Computed values

- HfZrON2 (space group I4mm): r²SCAN largest Pockels coefficient 1.30 pm/V, largest n3r 13.6 pm/V, largest n3r over the permittivity along the field 0.92 pm/V
- CaBi₂Se₄ (space group No. 166): r2SCAN+rVV10 (remark: without LO-TO splitting) highest zone-center phonon 229 cm-1
- Bi2MgPtO6 (space group P21/c), at 300 K: r²SCAN median free path (heat carriers) 45 nm, median speed (heat carriers) 2.3 km/s, median lifetime (heat carriers) 19 ps
- ordered CdTe₀.₂S₀.₈ (space group No. 119): r2SCAN+rVV10 mean linear thermal expansion at 300 K 3.0 ppm/K, mean linear thermal expansion from 300 to 1000 K 3.5 ppm/K, fully quasi harmonic thermal expansion at 300 K 3.1 ppm/K, mean Gruneisen parameter at 300 K 0.35, thermal pressure at 300 K 0.51 MPa/K, zero point swelling 0.38 % of volume